DFT results

| crystal | space group | method | resistivity rise at 300 K [% per K] | resistivity at 77 K [μΩ cm] | resistivity of 8nm wire along best of three axes at 300 K [μΩ cm] | current weighted mean free path at 300 K [nm] | Drude lifetime at 300 K [fs] | electronic thermal conductivity by Wiedemann Franz at 300 K [W/(m K)] |
|---|---|---|---|---|---|---|---|---|
| SrPdCd2 intermetallic | Cmcm | r²SCAN | 0.34 | 4.8 | 27 | 8.3 | 10 | 33 |
| purple plague (AuAl2) | - | r²SCAN | 0.39 | 0.74 | 16 | 18 | 14 | 120 |
| PrPdCd intermetallic | P-62m | r²SCAN | 0.34 | 11 | 42 | 4.1 | 8.3 | 14 |
| Y3Ag2Al7 intermetallic | R-3m | r²SCAN | 0.38 | 2.8 | 40 | 11 | 17 | 35 |
| strontium iridium germanide SrIrGe3 | I4mm | r²SCAN | 0.36 | 4.9 | 34 | 8.1 | 10 | 26 |
| tantalum germanide TaGe | P213 | PBEsol + SOC | 0.36 | 3.7 | 46 | 8.1 | 13 | 33 |
| molybdenum cobalt boride Mo2CoB2 | Immm | r²SCAN | 0.43 | 1.6 | 25 | 5.5 | 13 | 36 |
| erbium cobalt boride ErCo2B2 | I4/mmm | r²SCAN | 0.43 | 1.3 | 21 | 12 | 19 | 59 |
| Ti3C2O | C2/m | r²SCAN | 0.49 | 0.81 | 30 | 7.1 | 13 | 42 |
| Ti4GeSi3 | P21/m | r²SCAN | 0.41 | 2.1 | 61 | 15 | 38 | 29 |
| NiIr2 intermetallic | Immm | PBEsol + SOC | 0.37 | 1.8 | 16 | 5.4 | 12 | 59 |
| titanium tantalum nitride TiTaN | P3m1 | r²SCAN | 0.43 | 1.9 | 39 | 12 | 22 | 38 |
| BaSn | Cmcm | PBEsol + SOC | 0.34 | 15 | 66 | 9.0 | 21 | 11 |
| palladium silicide Pd5Si2 | C2/c | r²SCAN | 0.35 | 5.6 | 51 | 7.4 | 11 | 26 |
| HfAu3 intermetallic | Pmmn | PBEsol + SOC | 0.34 | 4.9 | 27 | 7.2 | 11 | 32 |
| LuIr2 intermetallic | Fd-3m | PBEsol + SOC | 0.35 | 25 | 170 | 2.6 | 7.3 | 5.6 |